First-principles data

Formula & Case & Theory & Remark & Energy barrier for hopping into an adjacent Mo vacancy [eV] & Vacancy-hop activation energy relative to Mo self-diffusion (migration barrier difference minus binding energy) [eV] \\
\hline
substitutional Ga on the Mo site in amorphous Mo$_2$C & mean over sites & PBEsol on r²SCAN geometries & not checked against measurements; a learned potential made the glass; only 1 site gave a value; sites were chosen for an easy hop of the host's atom & 0.65 & -0.21 \\